Calculated properties

amorphous Si$_{3}$N$_{4}$ with 4.3 NH$_{2}$ and 4.3 NH per 100 Å² of surface, reaction N-H* + Ru(EtCp)2 → N-Ru(EtCp)* + EtCpH (Ru(EtCp)2 = bis(ethylcyclopentadienyl)ruthenium), simulation cell cross-section 1.16 nm² by HSE06-D3(BJ)//r2SCAN+rVV10 (remark: r2SCAN+rVV10 missed its lab check on barriers; a higher saddle may lie on the way; a lower path may exist; its edge-sharing tetrahedra may be unusually reactive; one patch of a glass that a learned potential made; the slab has a lower form) → transition-state energy (relative to the separated reactants) 1.68 eV
gas-phase dissociative ionization e⁻ + RhMeCl → RhCl⁺ + CH3 + 2 e⁻ by CCSD(T)//ωB97X-D3(BJ) (remark: not checked against measurements) → thermochemical threshold energy at 0 K 11.16 eV
gas-phase reaction Zn(acac)2(SMe2) → Zn(acac)2 + Me2S, acac: acetylacetonato by ωB97M-V//PBE0-D3(BJ) (remark: not checked against measurements) → bond dissociation enthalpy at 298 K 25.8 kJ/mol, Gibbs energy of reaction at 298 K and 1 bar -17 kJ/mol, Gibbs energy of reaction at 500 K and 1 bar -48 kJ/mol, Gibbs energy of reaction at 700 K and 1 bar -78 kJ/mol
dissociation of adsorbed SiBr$_{2}$I$_{2}$ into SiBrI$_{2}$* and Br* on Si-terminated NbSi$_{2}$(10$\bar{1}$2) by rev-vdW-DF2 (remark: further bonds break past the saddle) → Si-Br distance in the transition state (breaking bond) 2.35 Å, magnitude of the transition state's imaginary frequency (rigid slab) 26 cm-1, net Bader charge on the adsorbate in the transition state -0.41 e, zero-point correction to the forward barrier -0.02 eV
bare Cu(111), reaction [C4H10O3P]* + Ru(tmm)(CO)3 → [C4H10O3P]Ru(tmm)(CO)2* + CO (Ru(tmm)(CO)3 = tricarbonyl(trimethylenemethane)ruthenium) at a full inhibitor layer of butylphosphonic acid (bound by BuPO3H2 → PC4H10O3* + ½ H2; 5.4 per nm²), 1.48 nm² cell, gas at 10 Pa by transition-state theory on rev-vdW-DF2//r2SCAN+rVV10 (remark: not checked against measurements; from a constrained structure, not a true saddle; with estimated vibrations) → log10 of the rate constant of the reaction from the adsorbed state in s⁻¹ (250 °C) -41.0
gas-phase reaction HfCl4 + SiH(NH2)3 → HfHCl3 + SiCl(NH2)3, second reactant: a molecular model of a hydride on nitride; surface modeled: silicon nitride by ωB97M-V//ωB97X-D3(BJ) (remark: not checked against measurements; the saddle lies below the separated products; another of the model's groups binds in the highest saddle, which may lie too low; a lower saddle may exist) → activation enthalpy at 298 K (from separated reactants, singlet path) -7.0 kJ/mol
ilmenite modification of NdScO$_{3}$, relaxed to zero stress by LDA (remark: not checked against measurements; the ilmenite-type cell's phonons weren't tested) → energy relative to the perovskite phase 648.3 meV per formula unit
h-BN (P63/mmc), interstitial Li by DD-RSH-CAM → distance from the Li atom to its nearest neighbour, N (charge +1) 2.20 Å, distance from the Li atom to its nearest neighbour, B (charge 0) 2.08 Å
wurtzite-type AlN with indium substituted on 33.3% of the cation sites, fully relaxed, single Al$_{32}$In$_{16}$N$_{48}$ SQS by r2SCAN+rVV10 (remark: this method missed its lab check) → optical permittivity perpendicular to c 5.01, optical permittivity along c 5.23
atomic I adsorbed on Si-terminated ZrSi2(021) (axes c < a < b) by optB88-vdW//rev-vdW-DF2 (remark: the same calculation in rev-vdW-DF2 missed its lab check) → adsorption energy (negative if bound) -2.98 eV, formation energy (against HI(g) and H2(g)) -1.90 eV
indium gallium oxide (amorphous, 1 In per 1 Ga), H atom (neighbours Ga at 1.58 Å (which has 3 O), In at 2.02 Å (5 O); nearest O at 2.51 and 2.64 Å) at an O vacancy holding one H (charge -1; as H on metal; the missing O was bonded to 3 In and 1 Ga; nearest metals In at 2.0 Å, Ga at 2.1 Å, In at 2.2 Å, In at 2.4 Å and Ga at 3.2 Å) by HSE06 on r2SCAN geometries (remark: such values missed their lab check, which had only other elements; a learned potential made the glass; it may ionize in a larger cell; metals trap two of the electrons, and in HSE06 such forms are almost never as stable as charge +1) → quadrupole coupling C_Q of ²H 0.096 MHz, field-gradient asymmetry η 0.06
gas-phase ion-pair dissociation e⁻ + GeHF$_{2}$ → GeF$_{2}$⁺ + H⁻ + e⁻ by PBE0-D3(BJ)//ωB97X-D3(BJ) (remark: not checked against measurements) → thermochemical threshold energy at 0 K 11.87 eV
the reaction Ta(N(CH3)2)3(NH2)* → Ta(N(CH3)2)3* + NH2* on N-terminated ε-TaN(10-11) by optB88-vdW//rev-vdW-DF2 (remark: this method puts whole depositions too far uphill) → reaction energy (each species adsorbed separately) -0.57 eV
monoclinic HfO$_{2}$ (P2$_{1}$/c), Si$_{Hf}$-F$_{i}$ pair, C1-symmetric defect with net charge -1 by PBEsol at r2SCAN's lattice → bond length Si-F (at the defect) 1.541 Å
otherwise H-passivated Si(110) surface, reaction SiH2CH3* + H* → SiH2* + CH4(g) (elimination from an adsorbed fragment; the group's CH3 leaves with the other site's H) at two bonded surface atoms (Ge-SiH2CH3 and Ge-H), slab area 1.25 nm² per cell by r2SCAN+rVV10 (remark: not checked against measurements; the path's product lies well above the lowest) → reaction energy (to the separated products) 1.79 eV, reaction energy (to the adsorbed products, before desorption) 1.65 eV, desorption energy of the gaseous product 0.14 eV
fluorite CaF$_{2}$, O$_{F}$-V$_{F}$ pair, q = 0 by r2SCAN (remark: such values missed their lab check, which had only other elements) → initial-state F 1s binding-energy shift from the perfect crystal (one atom 4.2 Å from the defect's centre) -0.20 eV, initial-state F 1s binding-energy shift from the perfect crystal (one atom 5.6 Å from the defect's centre, the lower in value of 2 sorts there) -0.21 eV, initial-state F 1s binding-energy shift from the perfect crystal (one atom 5.6 Å from the defect's centre, the higher in value of 2 sorts there) 0.20 eV